First-principles data

Formula & System & Method & Remark & Further energy gain over its best ordinary site (at a site where it displaces an atom of the sheet, at coarser settings) [eV] \\
\hline
one C atom on free-standing monolayer h-BN with a Stone-Wales defect & the relaxed defect's two sides differ, and one is called the upper & r2SCAN+rVV10 & not checked against measurements; the atom heals the defect & 0.42 \\